Simulation summary

Ba-Ca-Ag compound BaCa2Ag4 (space group Immm) / r²SCAN / worst-axis resistivity scaling figure of merit ρ0 × λ 27.1 ×10⁻¹⁶ Ω m²
Ca3Ni2Zn7 (space group R-3m) / r²SCAN / worst-axis resistivity scaling figure of merit ρ0 × λ 17.9 ×10⁻¹⁶ Ω m²
Ni-Pd-Pt compound Ni6PdPt5 (space group Immm) / r²SCAN / worst-axis resistivity scaling figure of merit ρ0 × λ 7.15 ×10⁻¹⁶ Ω m² / spin polarization of the current 20 %
Ba2Pd4AgSb3 (space group P-4m2) / r²SCAN / worst-axis resistivity scaling figure of merit ρ0 × λ 34.4 ×10⁻¹⁶ Ω m²